Computed values

transition-state theory on RPBE with r²SCAN+rVV10's prefactor run on isolated Pd adatom on Al(111) at an A step (square microfacet) (remark: the same calculation in r2SCAN+rVV10 missed its lab check on barriers; the adatom is metastable, as it's lower once it enters or rearranges the surface) finished: step-edge diffusion hop rate per path along the lower side of the step at 25 °C = 1900 s⁻¹, step-edge diffusion hop rate per path along the lower side of the step at 100 °C = 140000 s⁻¹, step-edge diffusion hop rate per path along the lower side of the step at 250 °C = 1.8e+07 s⁻¹, step-edge diffusion hop rate per path along the lower side of the step at 400 °C = 2.7e+08 s⁻¹